Computed values

dissociation of adsorbed SiHCl3 into adsorbed SiHCl2 and Cl on the Br-covered, Si-terminated Mo3Si(110) surface (7.4 Br nm⁻²), slab cell with a surface area of 1.35 nm² | rev-vdW-DF2 (remark: this method missed its lab check on clean surfaces' barriers; an adsorbed state may be short-lived; the barrier may be too high, as the path starts above the reactants' lowest state; the layer rearranges into a higher form than its reference, and a lower one may exist; a lower path may have been missed) | reverse activation barrier from the separately adsorbed products: 0.52 eV
surface reaction HCHO* → HCO* + H* over Ru(0001) at a chd coverage of 1.9 per nm², 1.59 nm² cell, chd: 1,3-cyclohexadiene | r2SCAN+rVV10//rev-vdW-DF2 (remark: the same calculation in rev-vdW-DF2 missed its lab check on clean surfaces' barriers; an adsorbed state may be short-lived) | reverse activation barrier from the separately adsorbed products: 0.52 eV